## 0.25 ML O(hcp)/Ru(0001)-(2×2), Cl atom (in Cl3OW; bonded to W) of reacted WOCl4 (split into Cl3OW (on O and Ru) and Cl (on Ru)), areal coverage of 0.99 per square nanometer
r²SCAN ΔSCF on r²SCAN+rVV10 geometries results
remark: its lab check passed, but had no case like this; other products may be lower
Cl 2p3/2 binding energy (referenced to the Fermi level, calibrated to one measured line): 197.83 eV

## α-cristobalite SiO2(101) with 4.9 single silanols per nm², Cl atom (in BCl3HHfO2; bonded to Hf; one of 3 alike) of the adsorbed product of the step B-O-H* + HfCl4 → B-O-HfCl3* + HCl (earlier: BCl3 binds at O-H and loses Cl as HCl, then H2O replaces the grafted group's Cl with OH, releasing HCl (twice)), coverage 0.61 per nm²
PBEsol ΔSCF on r²SCAN+rVV10 geometries results
remark: its lab check passed, but had no case like this; the product may have lower forms
Cl 2p3/2 XPS peak position on a binding-energy scale zeroed at the adsorbate-free surface's vacuum level and calibrated with one measured line: 204.46 eV

## hydroxylated α-Al$_2$O$_3$(1-102) substrate with 4.1 × 10¹⁴ terminal and 4.1 × 10¹⁴ bridging OH groups per cm², Cl atom (in Cl3Hf; bonded to Hf, and to Al of the surface; accepting an H bond from O; one of 2 alike) of the adsorbed product of the step O-H* + HfCl4 → O-HfCl3* + HCl, areal coverage of 0.82 per square nanometer
r²SCAN ΔSCF on r²SCAN+rVV10 geometries results
remark: its lab check passed, but had no case like this; the product may have lower forms
Cl 2p3/2 XPS peak position on a binding-energy scale zeroed at the adsorbate-free surface's vacuum level and calibrated with one measured line: 204.16 eV

## clean monoclinic HfO$_2$(-111) surface, Cl atom (in Cl3Hf; bonded to Hf) of the adsorbed product of the step HfCl4 → HfCl3* + Cl*, areal coverage of 0.76 per square nanometer
HSE06 ΔSCF on r²SCAN+rVV10 geometries results
remark: its lab check passed, but had no case like this; the product may have lower forms
Cl 2p3/2 XPS peak position on a binding-energy scale zeroed at the adsorbate-free surface's vacuum level and calibrated with one measured line: 204.39 eV